Calculated properties

1. InAlO3 (R3c), (11-20) surface, 10.3 Å film: optB88-vdW (remark: doubtful: it includes the strain energy of another functional's geometry) γ$_{surf}$ 1.52 J/m^2
2. trigonal Cs$_{2}$SnF$_{6}$ (No. 164), (11$\bar{2}$0) slab, 9.4 Å thick: PET-MAD-S 1.6 (machine-learned potential) γ$_{surf}$ 0.36 J/m^2
3. orthorhombic CoPtSi$_{2}$ (No. 31), (100) slab, 6.8 Å thick: MACE-MPA-0 (machine-learned potential) γ$_{surf}$ 1.86 J/m^2
4. Th3Ge2 (P4/mbm), (101) surface, 3.6 Å film: PBEsol γ$_{surf}$ 1.68 J/m^2
5. Ti2Ag (I4/mmm), (001) surface, 6.0 Å film: LDA γ$_{surf}$ 3.01 J/m^2
6. rhombohedral ordered AlP$_{0.2}$As$_{0.8}$ (No. 160), (11$\bar{2}$0) slab, 8.0 Å thick: PBE γ$_{surf}$ 0.72 J/m^2
7. corundum-type Ga$_{2}$O$_{3}$, (0001) slab, 6.7 Å thick: PBEsol γ$_{surf}$ 1.04 J/m^2
8. orthorhombic TiRuO$_{4}$ (No. 65), (100) slab, 9.7 Å thick: SevenNet-l3i5 (machine-learned potential) γ$_{surf}$ 1.05 J/m^2
9. orthorhombic CoCuSi$_{2}$ (No. 31), (010) slab, 10.3 Å thick: MACE-MPA-0 (machine-learned potential) γ$_{surf}$ 1.67 J/m^2
10. monoclinic TaAs$_{2}$ (No. 12), (001) slab, 13.5 Å thick: r2SCAN (remark: doubtful: it includes the strain energy of another functional's geometry) γ$_{surf}$ 1.91 J/m^2
11. orthorhombic CoPt$_{2}$Ni (No. 47), (110) slab, 6.5 Å thick: MACE-MPA-0 (machine-learned potential) γ$_{surf}$ 1.74 J/m^2
12. tetragonal BaCoNiAs$_{2}$ (No. 119), (100) slab, 4.0 Å thick: PBE γ$_{surf}$ 0.71 J/m^2